First-principles data

| Compound | Space group | System | Method | Remark | Result |
|---|---|---|---|---|---|
| antipolar orthorhombic (Pbca) Hf₀.₅Zr₀.₅O₂ doped with 12.5 cat.% Sc, charge-compensated by oxygen vacancies on 3.12% of the O sites | - | on a (001) polar-phase template at 0% epitaxial strain, in its own energetically favored orientation, one Hf₁₄Zr₁₄Sc₄O₆₂ quasirandom configuration | HSE06 on r2SCAN+rVV10 geometries | not checked against measurements | highest filled level relative to the polar Pca21 film's (aligned at the anions) -0.09 eV; lowest empty level relative to the polar Pca21 film's (aligned at the anions) -0.05 eV |
| amorphous In-Ga-Zn oxide (In:Ga:Zn = 3:1:1) | - | O atom (neighbours Ga at 2.09 Å (which has 5 O), In at 2.18 Å (5 O), In at 2.18 Å (6 O), Zn at 2.29 Å (4 O), In at 2.29 Å (6 O)), defect-free, quenched sample 7, 1 eV broadening, energy scale calibrated to ZnO's measured peak | r2SCAN with half a core hole | not checked against measurements; a learned potential made the glass | peak cross-section of the O K-edge absorption (1st of 4 peaks) 1.15 Mb; peak cross-section of the O K-edge absorption (2nd of 4 peaks) 0.88 Mb; peak cross-section of the O K-edge absorption (3rd of 4 peaks) 0.78 Mb; peak cross-section of the O K-edge absorption (4th of 4 peaks) 0.55 Mb |
| single Bi adatom on clean InAs(110) | - | - | transition-state theory on r2SCAN+rVV10 | this method missed its lab check on barriers | rate per path of hopping in the second easiest direction (25 °C) 6.6e-07 s⁻¹; rate per path of hopping in the second easiest direction (100 °C) 0.0035 s⁻¹; rate per path of hopping in the second easiest direction (250 °C) 61 s⁻¹; rate per path of hopping in the second easiest direction (400 °C) 14000 s⁻¹ |
| W diffusion along the (11-23)[1-100] symmetric tilt grain boundary in hcp Ru | - | - | r²SCAN | this method missed its lab check | activation energy including any defect formation (along [1-100]) 2.76 eV; activation energy including any defect formation (along [11-2-2]) 3.00 eV |
| hydroxylated monoclinic ZrO2(-111), with 4.5 bridging OH per nm² | - | surface Zr atom (bonded to 6 O, and to N of the adsorbate; 1.3 Å below the adsorbate-free surface's top heavy atom) beside intact adsorbed (3-aminopropyl)triethoxysilane, coverage 0.75 per nm² | HSE06 ΔSCF on r2SCAN+rVV10 geometries | its lab check passed, but had no case like this; its calibration, in a metal, may not carry over; a bond of the surface opens; less sure for a transition metal in a compound | core-level Zr 3d5/2 binding energy (from the vacuum level of the adsorbate-free surface, calibrated to one measured line) 186.31 eV |
| VSi2 | P6222 | interstitial He, most stable site, He taken from He gas | PBEsol on rescaled r2SCAN geometries | not checked against measurements | solution energy (without zero-point energy) 4.91 eV; solution energy (with zero-point energy from r2SCAN) 5.03 eV |
| (001) slab of HfO₂ in the polar orthorhombic Pca2_1 phase between the NiO₂ faces of shorted LaNiO₃(001) electrodes | - | 8 cation monolayers, strained cubic perovskite LaNiO₃ fitted to the film, sharp single-domain model, polarization zero in cubic fluorite | PBEsol in Quantum ESPRESSO on r2SCAN+rVV10 geometries | not checked against measurements; the electrode is strained by up to 6.6%; an electrode reconstructed; sensitive to spin; a band edge is near the Fermi level in r2SCAN+rVV10, so carriers may spill into the film | out-of-plane electric field in the film (negative if it opposes the polarization) -0.1 MV/cm |
| N at a subsurface interstitial site of Al-terminated Al₃Ta(110) | - | N coverage 4.3 atoms/nm² (3 per cell), most weakly bound atom at its most stable site 2.15–5 Å below the surface, the rest staying adsorbed | rev-vdW-DF2 | - | vibrational frequency of N in the fixed host (lowest of three modes) 427 cm⁻¹; vibrational frequency of N in the fixed host (middle of three modes) 442 cm⁻¹; vibrational frequency of N in the fixed host (highest of three modes) 462 cm⁻¹ |
| reaction Zr(CH3)Cp2* → ZrCp2* + CH3* on Al-terminated D023-ZrAl3(110) | - | - | optB88-vdW//rev-vdW-DF2 | this method puts whole depositions too far uphill | reaction energy (each species adsorbed separately) 0.05 eV |
| K adatom defect in free-standing monolayer GaSe | - | - | r2SCAN+rVV10 with spin–orbit coupling | a shallow level, mostly set by the cell's size; depends on the cell's size; such values missed their lab check | transition level above valence band (+1/0) 2.20 eV; transition level below conduction band (+1/0) 0.37 eV; transition level relative to the vacuum level (+1/0) -3.86 eV |
| amorphous mixed oxide of indium, gallium and zinc in the atomic proportions 5:1:6 | - | O atom (bonded to 2 In and 2 Zn; 2.85 Å from the defect) (the lower in coupling of 2 such) at an O vacancy with one H 2.4 Å away (charge -1; as H on metal; the missing O was bonded to 1 In and 2 Zn; the metals nearest to the vacant site are Zn at 1.5 Å, Zn at 1.6 Å, In at 2.4 Å, Zn at 2.8 Å and Zn at 2.9 Å) | LAK on r2SCAN geometries | such values missed their lab check; a learned potential made the glass; it may ionize in a larger cell; metals trap two of the electrons, and in HSE06 such forms are almost never as stable as charge +1 | quadrupole coupling C_Q of ¹⁷O -3.21 MHz |
| (0001)-oriented α-Al₂O₃ with a hydroxylated surface (15.3 bridging OH sites/nm²) | - | band of the Al-O stretch of OH bonded to two Al (mixed with the bend of OH bonded to two Al; the lower in wavenumber of 2 such; one mode per cell) at the reacting site after the step O-H* + Hf(MeCp)2Me(OMe) → O-Hf(MeCp)2(OMe)* + CH4, 1.4 nm² supercell | PBEsol | the product may have lower forms | mean length of the stretching bonds 1.836 Å |